Computed values

* Cd1 O6 Pb1 S2 in Pm: DFT-PBE (remark: doubtful: it includes the strain energy of another functional's geometry) formation energy -1.12 eV/atom
* Al2 Ga1 In1 N4(11-20) surface in P3m1, 8.1 Å thick film: HSE06@PBE theoretical smallest direct gap 2.350 eV
* Ti2Rh5Cu2Al5 in P4mm: optB88-vdW magnetic moment 0.01 μB/atom
* Sb2 Se2 Te1 in R3m, isolated sheet, layer number N = 1: DFT (LDA) (remark: doubtful: it includes the strain energy of another functional's geometry) formation energy -0.15 eV/atom